Simulation summary

r2SCAN + T-matrix and Boltzmann transport gives interstitial Mg (Mgᵢ) in β-silicon nitride (charge state +2, free-carrier scattering neglected, defect concentration 1 × 10²⁰ cm⁻³, directionally averaged) (remark: this method missed its lab check on dopants that give free carriers; the defect's scattering is probably a little low; this method makes the pure crystal's conductivity far too high; rough, as an atom is too loosely held to be harmonic) an additional thermal resistivity at 300 K of 2.0 m K/kW.